Simulation summary

formula & case & method & remark & shortest bond from adsorbate F to surface Hf [angstrom] & largest change in tungsten-fluorine bond length on adsorption [angstrom] \\
\hline
WF6 adsorbed on fluorinated monoclinic HfO2(-111), with 18.3 F per nm² & coverage 0.76 per nm², intact & r2SCAN+rVV10 & the surface is metastable, as it has a lower form; a bond of the surface opens & 2.40 & 0.067 \\